Ti10OsSb5 [I422], (001) surface / DFT (r2SCAN) / surface energy 1.53 J/m²